{"compound": "BaPTe₃", "space_group": "P2₁/c, #14", "method": "r2SCAN+rVV10", "elastic constant (C44) [GPa]": 16.7, "elastic constant (C55) [GPa]": 17.3, "elastic constant (C66) [GPa]": 7.5, "elastic constant (C15) [GPa]": -5.9, "elastic constant (C25) [GPa]": 1.1, "elastic constant (C35) [GPa]": 3.7}
{"compound": "K2USi6O15", "space_group": "C2/c", "method": "r2SCAN+U", "sizes of spin moments (with spin-orbit coupling, U) [μB]": 1.57, "net spin moment (with spin-orbit coupling) [μB per formula unit]": 1.89}
{"compound": "Pb₃Ba₅", "space_group": "I4/mcm, #140", "method": "DFT (r2SCAN)", "elastic constant (C11) [GPa]": 42.6, "elastic constant (C12) [GPa]": 13.2, "elastic constant (C13) [GPa]": 13.7, "elastic constant (C33) [GPa]": 27.1, "elastic constant (C44) [GPa]": 14.1, "elastic constant (C66) [GPa]": 17.8}
{"compound": "C₁₃H₁₄Cl₂SiZr", "space_group": "P1̄, #2", "method": "r2SCAN + SOC", "valence spin splitting [meV]": 0.00, "valence spin splitting coefficient α [eV Å]": 0.00, "conduction spin splitting [meV]": 0.00, "conduction spin splitting coefficient α [eV Å]": 0.00}
{"compound": "ScZrCo2", "space_group": "Fm-3m", "method": "DFT (r2SCAN)", "permittivity at 633 nm (ε1)": 11, "permittivity at 633 nm (ε2)": 16}
{"compound": "CuFr₅O₂Se", "space_group": "P4/mmm, #123", "method": "r2SCAN+rVV10", "energy above hull [meV/atom]": 12, "density [g/cm³]": 6.34, "formation energy with spin-orbit coupling [eV/atom]": -1.152}
{"compound": "ZnCu₂Ca", "space_group": "P6₃/mmc, #194", "method": "DFT (r2SCAN)", "absorption of a small sphere in water (400 to 700 nm) [μm²/μm³]": 35, "absorption of a small sphere in water (700 to 1350 nm) [μm²/μm³]": 3.6}
{"compound": "La₆Sb₃As₂Te", "space_group": "C2/m, #12", "method": "r2SCAN+rVV10", "nearest neighbours (La–As) [Å]": 3.10, "nearest neighbours (La–Sb) [Å]": 3.16, "nearest neighbours (La–Te) [Å]": 3.24}
{"compound": "Cs3LaF6", "space_group": "C2/m", "method": "DFT (r2SCAN)", "mean Bader charge (Cs) [e]": 0.92, "mean Bader charge (La) [e]": 2.31, "mean Bader charge (F) [e]": -0.84}
{"compound": "Cu₂RbI₃", "space_group": "Cmcm, #63", "method": "r2SCAN+rVV10", "bulk over shear modulus": 2.11, "longitudinal sound speed [km/s]": 2.41, "transverse sound speed [km/s]": 1.30, "mean sound speed [km/s]": 1.45, "Debye temperature [K]": 134, "minimum lattice thermal conductivity [W/(m K)]": 0.27}
{"compound": "Sn₃Y₁₀As₃", "space_group": "P6̄2m, #189", "method": "DFT (r2SCAN)", "absorption of a small sphere in water (400 to 700 nm) [μm²/μm³]": 15, "absorption of a small sphere in water (700 to 1350 nm) [μm²/μm³]": 6.2}
{"compound": "MgNiIn4", "space_group": "I4/mcm", "method": "DFT (r2SCAN)", "permittivity at 633 nm (ε1)": -13, "permittivity at 633 nm (ε2)": 37}